First-principles data

Within LDA, Ru5CrSi4 in P4/mmm (remark: not the ground state; doubtful: it includes the strain energy of another functional's geometry) is found to have a formation energy of -0.52 eV/atom.
Within MACE-MPA-0 (machine-learned potential), lanthanum aluminum oxide in Imma is found to have a formation energy of -3.47 eV/atom. Experimentally, LaAlO3 (perovskite, R-3c) has a formation enthalpy of -1801.6 kJ/mol (298 K).
Within HSE06+D3(BJ), a sheet of W2S3Te in C2/m (1 layer) (remark: doubtful: it includes the strain energy of another functional's geometry) is found to have a formation energy of -0.60 eV/atom.
Within vdW-DF3-opt1, GaRh2Sc4 in R-3m (remark: doubtful: it includes the strain energy of another functional's geometry) is found to have a formation energy of -0.74 eV/atom.
ZnAgCr4Se8 in F-43m was studied in r2SCAN, where its formation energy equals -0.75 eV/atom.
Within AM05, ZnCu2GeTe2Se2 in Fmm2 (remark: doubtful: it includes the strain energy of another functional's geometry) is found to have a formation energy of -0.12 eV/atom.
Pd2CuIn4 in R-3m was studied in HSE06 (remark: doubtful: it includes the strain energy of another functional's geometry), where its formation energy equals -0.36 eV/atom.
Within LDA, ordered Sc0.5In1.5TiZnN in Fmmm (remark: doubtful: it includes the strain energy of another functional's geometry) is found to have a formation energy of -0.37 eV/atom.
Within optPBE-vdW, Bi2Zn2Ba in P-3m1 (remark: doubtful: it includes the strain energy of another functional's geometry) is found to have a formation energy of -0.39 eV/atom.
Mo2TiS3Se3 in Cm was studied in r²SCAN+rVV10 (remark: doubtful: it includes the strain energy of another functional's geometry), where its formation energy equals -1.00 eV/atom.
Within r²SCAN+rVV10, PbMnTeO6 in P312 (remark: not the ground state; doubtful: it includes the strain energy of another functional's geometry) is found to have a formation energy of -1.57 eV/atom.
AlInGa2PSb3 in Pm was studied in PBEsol, where its formation energy equals -0.11 eV/atom.
Within rev-vdW-DF2, Hf4ZrTiS2Se10 in P1 is found to have a formation energy of -1.37 eV/atom.
Within r2SCAN, ordered AuCu2Mg0.5Zn0.5 in C222 is found to have a formation energy of -0.16 eV/atom.
Within r²SCAN+SOC, MgIn8 in I4/mmm is found to have a formation energy of -0.02 eV/atom.
Within PET-OMAD-S (machine-learned potential), Pd6ScGe2 in P-62m is found to have a formation energy of -0.61 eV/atom.
Within LAK, CsRb2TaS2Se2 in Fmm2 is found to have a formation energy of -1.47 eV/atom.
Within r²SCAN+D3(BJ), CaAg2SiSe4 in I222 is found to have a formation energy of -0.80 eV/atom.
Within r²SCAN+rVV10, AlNaP2Se6 in C2 is found to have a formation energy of -0.59 eV/atom.
Within PBEsol, ordered Al0.25Ga0.75SbO4 in C2 is found to have a formation energy of -1.82 eV/atom.
Within r2SCAN, Mg3ZnSi4N8 in P1 is found to have a formation energy of -1.23 eV/atom.
Within PBEsol, Cu4Pt5Mo in P4/mmm is found to have a formation energy of -0.19 eV/atom.
Cu4ScLa in P6/mmm was studied in BEEF-vdW, where its formation energy equals -0.24 eV/atom.
Within HSE06, zeta-Sn3Cu10 in P63/m (remark: doubtful: it includes the strain energy of another functional's geometry) is found to have a formation energy of -0.05 eV/atom.
Within vdW-DF, MgCd2SSe2 in Imm2 (remark: doubtful: it includes the strain energy of another functional's geometry) is found to have a formation energy of -0.95 eV/atom.
CdZn5Se4S2 in P31m was studied in WC (remark: doubtful: it includes the strain energy of another functional's geometry), where its formation energy equals -0.68 eV/atom.
Ga5InPAs5 in P1 was studied in PBEsol, where its formation energy equals -0.29 eV/atom.
Within WC, CuMgBaAs2 in I-4m2 (remark: doubtful: it includes the strain energy of another functional's geometry) is found to have a formation energy of -0.72 eV/atom.
Within PET-OMAD-S (machine-learned potential), In2Al2NPAs2 in Pmm2 is found to have a formation energy of -0.26 eV/atom.
Within PBEsol, Ni2Cu3Ag4 in C2/m is found to have a formation energy of 0.10 eV/atom.
Within SG4, InCdTlBr6 in P312 (remark: doubtful: it includes the strain energy of another functional's geometry) is found to have a formation energy of -0.89 eV/atom.
rhodium monoarsenide in Pnma was studied in TM (remark: doubtful: it includes the strain energy of another functional's geometry), where its formation energy equals -0.53 eV/atom.